{"compound": "trigonal ordered PbHg0.5Zn1.5Te3", "space_group": "P3m1", "method": "MS0", "me* [m_e]": 0.55}